Computed values

We ran RPBE on C11b-MoSi2 (114)[1-10] STGB with interstitial B (1 solute atom per 0.81 nm²) (remark: not checked against measurements) and found that its minimum segregation energy over all sites, referenced to an interstitial site in bulk MoSi2 (negative = attractive) is -1.38 eV.
When C on S's site in Ge4SeS3 [P-1] (an ordered alloy, on the 2i site with 3 Ge neighbours at a mean 2.43 Å) is calculated with r2SCAN+rVV10 with HSE06 band edges, the acceptor ionization energy (0/-) is 0.19 eV, the (0/-) defect level below the bottom of the conduction band is 1.43 eV, the (-/2-) defect level above the top of the valence band is 0.46 eV and the (-/2-) defect level below the bottom of the conduction band is 1.16 eV.